Simulation summary

HfO2 [Pca21], Pd on Hf's site / DFT-r2SCAN (remark: the spin is unsure) / Pd site-projected magnetic moment inside the PAW augmentation sphere, defect charge +1 0.11 Bohr magnetons / Pd site-projected magnetic moment inside the PAW augmentation sphere, defect charge -1 0.62 Bohr magnetons / Pd site-projected magnetic moment inside the PAW augmentation sphere, defect charge -3 0.79 Bohr magnetons
hexagonal La2O3 [P-3m1], interstitial Pd / DFT-r2SCAN (remark: the spin is unsure; a lower state may be missing) / Pd site-projected magnetic moment inside the PAW augmentation sphere, defect charge +1 0.65 Bohr magnetons
MgO (magnesia), substitutional palladium on the magnesium site (PdMg) / DFT-r2SCAN (remark: the spin is unsure) / Pd site-projected magnetic moment inside the PAW augmentation sphere, defect charge 0 1.31 Bohr magnetons / Pd site-projected magnetic moment inside the PAW augmentation sphere, defect charge -1 0.77 Bohr magnetons